Simulation summary

Q: What does PBEsol+D3 give for orthorhombic Cd₃HgSe₂S₂ (space group Amm2) (remark: doubtful: it includes the strain energy of another functional's geometry)?
A: The alloy formation enthalpy from the Amm2 parent compounds Cd₃HgS₄ and Cd₃HgSe₄ is 5.256 meV per atom.

Q: What does PBEsol+D3 give for orthorhombic Cd₃HgSe₃S (space group Amm2) (remark: doubtful: it includes the strain energy of another functional's geometry)?
A: The alloy formation enthalpy from the Amm2 parent compounds Cd₃HgS₄ and Cd₃HgSe₄ is 7.965 meV per atom.